O-In-Ga-Zn glass (14.3 at.% In, 14.3 at.% Ga and 14.3 at.% Zn, balance O), Te(Ga) defect by HSE06 (remark: this method missed its lab check; a learned potential made the glass) -> standard deviation over sites of the vertical charge transition level above the VBM, charge +2 to +1 0.20 eV